Computed values

Compound, Symmetry, System, expt., Method, Result
gray tin (tin), -, +6.75% shear strain between [110] and [001], -, vdW-DF3-opt2, electronic density of states near the Fermi level (within about 0.2 eV) 0.099 states/eV per atom
Ti2MoNbC4, "P4mm, #99", -, -, PBEsol, electronic density of states near the Fermi level (within about 0.2 eV) 0.361 states/eV per atom; Hill shear modulus 204.7 GPa; Hill-averaged Young's modulus 501.2 GPa; elastic stiffness constant C11 566.0 GPa; elastic stiffness constant C12 222.6 GPa; elastic stiffness constant C13 121.8 GPa
TaRh2Cu, "Pmmm, #47", -, -, PBEsol, electronic density of states near the Fermi level (within about 0.2 eV) 0.389 states/eV per atom; mean Fermi velocity ⟨vF⟩ 3.091 10⁵ m/s
Y3FeNi2, "P4/mmm, #123", -, -, HSE06, electronic density of states near the Fermi level (within about 0.2 eV) 0.376 states/eV per atom
CaRh2O6, P-31m, -, -, rev-vdW-DF2, electronic density of states near the Fermi level (within about 0.2 eV) 0.848 states/eV per atom; electron spin polarization in an energy window around EF 36.05 %; largest local magnetic moment (spin contribution) 0.495 μB
PdGa2S4, "C2/m, #12", -, -, HSE06, electronic density of states near the Fermi level (within about 0.2 eV) 0.314 states/eV per atom
TaNb2Mn, "Immm, #71", on the lattice of HfNb2Mn, -, r2SCAN+rVV10, electronic density of states near the Fermi level (within about 0.2 eV) 0.588 states/eV per atom; mean Fermi velocity ⟨vF⟩ 5.092 10⁵ m/s
YCo2Sn, "I4/mmm, #139", on the lattice of YRh2Sn, -, PBEsol, electronic density of states near the Fermi level (within about 0.2 eV) 0.849 states/eV per atom; mean Fermi velocity ⟨vF⟩ 2.263 10⁵ m/s; electron spin polarization in an energy window around EF 15.00 %; largest local magnetic moment (spin contribution) 0.682 μB
Y3AlN, Pm-3m, +1.6% biaxial strain in the (111) plane, -, r2SCAN+rVV10, electronic density of states near the Fermi level (within about 0.2 eV) 0.406 states/eV per atom; energy relative to the unstrained structure 7.091 meV atom⁻¹; mean in-plane normal stress in the tension-positive convention 3.220 GPa
L10 titanium aluminide, -, -, "TiAl (γ, P4/mmm): shear modulus = 75.7 GPa (298 K), Young's modulus = 170 GPa (approximate value)", r²SCAN, electronic density of states near the Fermi level (within about 0.2 eV) 0.793 states/eV per atom; mean Fermi velocity ⟨vF⟩ 4.092 10⁵ m/s; Hill shear modulus 77.16 GPa; Hill-averaged Young's modulus 191.1 GPa; elastic stiffness constant C11 212.1 GPa; elastic stiffness constant C12 65.37 GPa
ZrNbMn2, P4/mmm, -, -, rev-vdW-DF2, electronic density of states near the Fermi level (within about 0.2 eV) 0.837 states/eV per atom; mean Fermi velocity ⟨vF⟩ 3.607 10⁵ m/s; electron spin polarization in an energy window around EF -19.81 %; largest local magnetic moment (spin contribution) 0.266 μB
Nb3Ni, "Pm-3n, #223", -, -, r2SCAN+rVV10, electronic density of states near the Fermi level (within about 0.2 eV) 1.065 states/eV per atom